DFT (r2SCAN) run on Σ11 (110)/(-7 -7 12)[1-10] asymmetric tilt grain boundary in bcc W finished: minimum W-W internuclear distance = 2.45 Å